First-principles data

[rev-vdW-DF2//r2SCAN+rVV10] amorphous TiO2 film surface with an areal OH density of 4.1/nm², reaction C5H7O2* + H2 → Hacac + H* at a full inhibitor layer of acetylacetone (enol) (bound by Hacac + OH* → C5H7O2* + H2O; 2.0 per nm²), cell footprint 1.46 nm² (remark: r2SCAN+rVV10 missed its lab check on layers' densities and losses; one patch of a glass that a learned potential made): activation barrier relative to the adsorbed state = 1.56 eV, TS energy relative to separated reactants = 1.44 eV, energy change of reaction from isolated reactants to adsorbed products = 1.43 eV, ΔE, separated reactants → separated products = 2.09 eV, gaseous product desorption energy = 0.65 eV
[r2SCAN + T-matrix and Boltzmann transport] cubic diamond (carbon), Cr_C center, neutral defect with 2 unpaired electrons, concentration 1 × 10²⁰ cm⁻³ (remark: this method missed its lab check; leaves out scattering by the defect's spin or reorientation): κL (300 K, defect mass perturbation only) = 698 W m⁻¹ K⁻¹, lattice thermal conductivity at room temperature with defect scattering from force-constant changes only = 751 W m⁻¹ K⁻¹
[rev-vdW-DF2] adsorbate-free Cu2O(111), ordered monolayer of the thiol C10H5F17S (R-SH → RS* + H*, R = 1H,1H,2H,2H-perfluorodecyl, H* on a surface anion), 2-molecule cell, 2.15 molecules/nm² (remark: this kind of calculation missed its lab check; such tilts were far too large; a non-stoichiometric surface may be more stable; includes a rearrangement of the surface): average tilt of the tails away from the perpendicular to the surface = 58 °
[r2SCAN meta-GGA] a-InGaZnO4 cooled at a rate of 270 × 10¹² K/s, Ga atom (neighbours O at 1.86, 1.92, 1.93 and 2.20 Å; H at 1.59 Å; nearest metal Zn at 2.94 Å; 1.59 Å from the defect) at interstitial H (charge -1; as H on metal; nearest metals Ga at 1.6 Å, Zn at 2.3 Å, Zn at 2.5 Å, In at 3.1 Å and Ga at 3.1 Å) (remark: not checked against measurements; a learned potential made the glass; usually not the lowest form at this charge; without the cell's charged background, about 0.2 eV higher per unit of positive charge; with the core hole its sign may differ): initial-state Ga 1s core-level shift (CLS) from the mean Ga binding energy in the defect-free film = -0.15 eV, initial-state gallium 1s core-electron binding energy minus that of the same atom without the defect = -0.42 eV
[transition-state theory on rev-vdW-DF2//r2SCAN+rVV10] Si(100)-(2×1), with one H on each dimer atom, carrying the product of Si-H* + RuCpEt(CO)2 → Si-RuEt(CO)2* + CpH, reaction RuEt(CO)2* + H2 → RuH(CO)2* + C2H6 (with further changes of bonds), in-plane cell area 1.18 nm², pressure of the gas 10 Pa (remark: not checked against measurements; a lower path may exist; other bonds change too): lg(k_rev/s⁻¹), T = 250 °C = 4.6
[HSE06 hybrid DFT] O_N(inner) in freestanding 1L WSi2N4 (remark: not checked against measurements): formation energy when neutral (from O2 gas and N2 gas) = 0.07 eV
[r2SCAN+rVV10 on rescaled rev-vdW-DF2 geometries] Ru in place of one Nb atom 4.6 Å below the Nb(110) surface (remark: the same calculation in rev-vdW-DF2 missed its lab check on pure metals): formation energy of substitutional Ru on the Nb site (referenced to the elemental solids) = -1.21 eV
[DFT (PBEsol)] NH2/NH-terminated β-Si3N4(0001) (6.0 NH2 nm⁻², 6.0 NH nm⁻²), band of the antisymmetric C-H stretch of CH3 bonded to N (2 modes per cell) at the reacting site after the step N-H* + SiMe3(NMe2) → N-SiMe2(NMe2)* + CH4, cell covering 1.5 square nanometres (remark: the product may have lower forms): average bond length for the stretching mode = 1.103 Å
[r2SCAN meta-GGA] amorphous In-Ga-Zn oxide (In:Ga:Zn = 2:1:1), O atom (bonded to 2 In and 1 Ga at 1.86 to 2.08 Å), defect-free, quenched sample 1 (remark: such values missed their lab check; a learned potential made the glass): ¹⁷O quadrupole coupling C_Q (eQV_zz/h) = 4.33 MHz, quadrupolar asymmetry parameter ηQ = 0.43
[rev-vdW-DF2] C_Al in RuAl(110) (Al/Ru-terminated, site depth 2.1 Å), carbon relaxes away from the ideal site (remark: metastable, as a structure with a displaced host atom lies lower): signed vertical distance of C above the clean slab's top atoms = -2.11 Å, off-centre displacement of the carbon atom = 1.13 Å, nearest-neighbor C–Ru distance = 1.94 Å, nearest-neighbor C–Al distance = 2.12 Å, Bader charge on C = -0.84 e, Δr_max (host atoms) = 0.50 Å
[harmonic transition-state theory on r2SCAN+rVV10//rev-vdW-DF2] Ta(CH2)(CH3)(a) → Ta(CH3)(a) + CH2(a) at the Al-terminated Al3Ta(110) surface (remark: the same calculation in rev-vdW-DF2 missed its lab check on barriers; the saddle has no imaginary mode on a rigid slab): log10(kf/s⁻¹) at 200 °C = 0.8, log10(kf/s⁻¹) at 300 °C = 2.9, log10(kf/s⁻¹) at 400 °C = 4.4, log10 of the site-normalized backward rate constant in s⁻¹ at unit coverages, 300 °C = 11.6
[RPBE//rev-vdW-DF2] dissociation of adsorbed HCN into adsorbed CN and H on Mo/N-terminated β-Mo2N(001): ETS − EIS, with the adsorbed reactant as initial state = 0.28 eV, transition-state energy relative to the gas-phase reactant = -1.23 eV
[r2SCAN+rVV10//rev-vdW-DF2] CH2NH* → CH2* + NH* on Cu(111) (remark: not checked against measurements): ΔE of reaction with adsorbates at infinite separation = 0.50 eV
[r2SCAN+rVV10] Si-doped antipolar orthorhombic ZrO2 (Pbca, 6.25% cation substitution, dopants filling neighboring cation planes one after another, planes normal to the polar-phase b axis), Zr30Si2O64 supercell, cell shape and volume relaxed to zero stress: volume per cation site = 33.26 Å^3
[r2SCAN with semicore states] amorphous In-Ga-Zn oxide (In:Ga:Zn = 2:2:1), O atom (bonded to 1 Ga and 2 Zn at 1.82 to 1.97 Å), defect-free, quenched sample 6 (remark: such values missed their lab check; a learned potential made the glass): ¹⁷O quadrupole coupling C_Q (eQV_zz/h) = 4.42 MHz
[transition-state theory on r2SCAN-D4//PBE0-D3(BJ)] gas-phase reaction SiH3(SMe) → SiH2 + MeSH (remark: not checked against measurements; the saddle lies below the separated products): log10 of the HPL rate constant k∞ in s⁻¹ at 200 °C = -15.2, log10 of the HPL rate constant k∞ in s⁻¹ at 300 °C = -9.4, log10 of the HPL rate constant k∞ in s⁻¹ at 400 °C = -5.4
[r2SCAN meta-GGA] Σ3 (111)[1-10] symmetric tilt grain boundary in bcc Mo, uniaxial strain along the GB normal at 0 K with no lateral strain, 30-site bicrystal supercell, shortest dimension 4.5 Å, 14 Å between GBs, E_cut = 450 eV, zero strain at the clean bicrystal length, positive in tension: normal stress σn (ε = 18%) = 35.0 GPa, normal stress σn (ε = 21%) = 37.6 GPa, normal stress σn (ε = 21.75%) = 38.1 GPa
[r2SCAN meta-GGA] monoclinic zirconium dioxide (space group P21/c), helium diffusing interstitially, path: the lowest for long-range travel within one plane, charge 0 (remark: not checked against measurements): lowest eigenvalue of the saddle-point elastic dipole tensor relative to the orientation-averaged ground state (positive for lattice expansion) = 0.9 eV, intermediate principal value of the saddle-point elastic dipole tensor relative to the orientation-averaged ground state (positive = expansive) = 6.8 eV, ΔP_max, largest principal elastic dipole of the transition state after subtracting the orientation-averaged ground-state dipole (positive for dilatation of the crystal) = 9.6 eV
[r2SCAN + T-matrix and Boltzmann transport] β-silicon carbide, Y_C center, 1E20 defects/cm3 of charge +3, Y relaxes away from the ideal site, phonon scattering by carriers not included (remark: this method missed its lab check on dopants that give free carriers; the defect's scattering is probably a little low; may not be converged in the phonon mesh): phonon heat conductivity at a temperature of 200 K = 192 W m⁻¹ K⁻¹, phonon heat conductivity at a temperature of 400 K = 126 W m⁻¹ K⁻¹, phonon heat conductivity at a temperature of 600 K = 97.3 W m⁻¹ K⁻¹
[rev-vdW-DF2] an adlayer of acac on Al/Sc-terminated Al3Sc(111), 1.16 nm² cell, acac: acetylacetonate (remark: not checked against measurements; at best metastable in rev-vdW-DF2; a forced packing, past saturation): average formation energy ΔE_form per adsorbed species at 5.2 adsorbates/nm², with gaseous CH4, H2O and H2 as references = 4.70 eV
[RPBE] 4H-Ag (space group P63/mmc) (remark: not checked against measurements): combined area of the spin-up and spin-down Fermi surfaces = 34.0 Å⁻², average Fermi velocity = 13.9 ×10⁵ m/s, Fermi-level DOS per atom = 0.291 states/(eV atom)
[rev-vdW-DF2] Mo(PF3)6* on the Si-terminated hexagonal MoSi2(10-11) surface (remark: this method missed its lab check): adsorbate binding energy (negative = attractive) = -0.50 eV, formation energy (reference phases: Mo(s), HF(g), PH3(g), H2(g)) = -11.96 eV
[HSE06 ΔSCF on r2SCAN geometries] amorphous indium gallium oxide with an atomic In:Ga ratio of 1:1, O atom (of those within 4 Å) whose 1s level changes most at an O vacancy (charge +2) (remark: not checked against measurements; a learned potential made the glass; without the cell's charged background, about 0.2 eV higher per unit of positive charge; some sites include a lasting rearrangement of the glass): mean shift in O 1s core-electron binding energy (ΔCEBE) across 16 sites, measured from the oxygen average in the defect-free film = 0.31 eV, minimum ΔEB(O 1s) over 16 sites, referenced to the mean for O in the defect-free film = -0.86 eV, XPS binding-energy shift of O 1s from the oxygen average in the defect-free film (highest value among 16 sites) = 1.11 eV, mean O 1s binding-energy shift of the 4 sites coordinated by 2 In and 1 Ga, referenced to the mean for O in the defect-free film = 0.28 eV, mean O 1s binding-energy shift of the 6 sites coordinated by 1 In and 2 Ga, referenced to the mean for O in the defect-free film = 0.17 eV
[r2SCAN meta-GGA] monoclinic hafnia (space group P21/c), Mo_i center, total spin moment of 0 μB in the 0 charge state and 1 μB in the -1 charge state, with a metastable structure in the 0 charge state: mass-weighted atomic displacement between the relaxed 0 and -1 charge states = 5.55 amu^½ Å, maximum ionic displacement between the 0 and -1 charge states = 0.43 Å